DFT results

InN4ScY2 (#123), +3% biaxial (001) strain at constant perpendicular cell length by optB86b-vdW => strain energy per atom 27.50 meV per atom, direction-averaged in-plane stress σ_ip (positive for tension) 10.28 GPa
NbGa (Cmcm) by HSE06 => lowest optical-branch frequency at the BZ center (negative for an imaginary mode) 87.92 cm^-1
GeSb4Se7 (P-3m1) by rVV10 => heat of formation -0.26 eV atom⁻¹
HgZn2CdSSe3 (Cm), +1.5% biaxial strain in the (001) plane, other dimensions held by r²SCAN => calculated electronic band gap 0.74 eV
Au4Ag2ZnCd (I4/mmm) by PET-MAD-S 1.6 (machine-learned potential) => bulk modulus B_0 102 GPa
AlCaGa3O7 (#1), uniaxial [010] strain of +1% by PBEsol => lowest optical-branch frequency at the BZ center (negative for an imaginary mode) 80.71 cm^-1
As2CsKO4 (#5) by SevenNet-0 (machine-learned potential) (remark: without LO-TO splitting) => highest-frequency Γ mode without LO–TO splitting 670 cm^-1
Ir2RhTe3S6 (C2/m) by SCAN+rVV10 (remark: doubtful: it includes the strain energy of another functional's geometry) => heat of formation -0.34 eV atom⁻¹
MgTi2Au3 (P4/mmm) by r²SCAN+rVV10 => volume per atom 16.9 Å³ per atom
AgHgLiSiTe4 (#82) by r²SCAN => volume per atom 31.0 Å³ per atom
RuSi2 (I4/mcm), on the lattice of CoSi2 by r²SCAN => electronic density of states near the Fermi level (within about 0.2 eV) 0.561 states/eV per atom
Hf2V2W3 (#166) by HSE06 => calculated electronic band gap 0.00 eV
Ca3RbSr2 (#123) by PBEsol => longitudinal wave velocity of the polycrystalline aggregate 3.032 km/s, v_t (polycrystal) 1.711 km/s, Debye characteristic temperature from elastic data 154.2 K
MgTiPtPd (F-43m) by HSE06 (remark: without LO-TO splitting) => highest-frequency Γ mode without LO–TO splitting 302 cm^-1
AlFeNiTi (#216), under biaxial strain of +4.5% in the (001) plane by r²SCAN (remark: without LO-TO splitting) => highest-frequency Γ mode without LO–TO splitting 360 cm^-1
LuTaO4 (Cmc21) by HLE16 => calculated electronic band gap 3.46 eV
CaMgTe2 (#63) by HSE06 => volume per atom 32.1 Å³ per atom
TaVMoRu (P4mm) by HSEsol => calculated electronic band gap 0.00 eV
Y2ScSi6 (P6/mmm) by LDA (remark: doubtful: it includes the strain energy of another functional's geometry) => heat of formation -0.54 eV atom⁻¹
rutile tin dioxide (#136), under biaxial strain of +1.5% in the (100) plane by PBEsol (remark: without LO-TO splitting) => highest-frequency Γ mode without LO–TO splitting 721 cm^-1; vs experiment: unstrained SnO2 (rutile, P42/mnm): highest zone-centre phonon 776 cm⁻¹ (B2g Raman)
K2S2SbScTe2 (#10) by HSE06 => calculated electronic band gap 1.41 eV
AgAuIn2 (#123), at 10 GPa by r²SCAN => electronic density of states near the Fermi level (within about 0.2 eV) 0.257 states/eV per atom
HfS5SeTi2 (#156) by r²SCAN+D3(BJ) => heat of formation -1.63 eV atom⁻¹
Se3SnTe3Zr2 (#8) by BEEF-vdW => volume per atom 31.7 Å³ per atom
Hf4S3Se3Te2 (#156) by r²SCAN+rVV10 => bulk modulus B_0 33 GPa
Zn2SiGeSe6 (R3), +1.5% uniaxial strain along [0001] by r²SCAN+D3(BJ) => average transverse strain -0.086 %
S3Sr4Te (#221) by vdW-DF3-opt1 => volume per atom 29.2 Å³ per atom
Nb4GeSiN2 (P-6m2) by HSE06 (remark: doubtful: it includes the strain energy of another functional's geometry) => heat of formation -0.75 eV atom⁻¹
zinc-blende GeSi (#216), +3.6% biaxial (111) strain at constant perpendicular cell length by Tersoff (force field) => strain energy per atom 34.66 meV per atom, direction-averaged in-plane stress σ_ip (positive for tension) 6.700 GPa
Cu2Mg3Sc3 (#189) by PBEsol => electronic density of states near the Fermi level (within about 0.2 eV) 0.957 states/eV per atom
Al2BaPo4 (#97) by r²SCAN+rVV10 => calculated electronic band gap 1.27 eV
Tl2HgSiSe4 (I-42m), at 0.5 GPa by MACE-MPA-0 (machine-learned potential) => volume per atom 28.8 Å³ per atom